compound & symmetry & theory & result \\
\hline
MnNiSe2 & P-3m1, #164 & DFT (r2SCAN) & ratio of bulk to shear moduli (K/G) 2.14; longitudinal sound velocity v_L 4.57 km/s; shear wave velocity 2.45 km/s; average sound velocity 2.74 km/s; Θ_D 312 K; glass limit of κ_lat 0.77 W/m·K \\
Nb2AcK2O7 & I4/mmm, #139 & DFT (r2SCAN) & Nb–O nearest-neighbor distance 1.84 Å; K–O nearest-neighbor distance 2.72 Å; Ac–O nearest-neighbor distance 2.75 Å \\
kanonaite (AlMnSiO5) & - & r2SCAN+U & distance to the convex hull 0.0 meV per atom; volumetric mass density 3.43 g/cm3 \\
TiV8Mo3 & P3m1 & DFT (r2SCAN) & abs. cross section per particle volume (small sphere in water, 400–700 nm) 9.2 μm²/μm³; abs. cross section per particle volume (small sphere in water, 700–1350 nm) 2.8 μm²/μm³ \\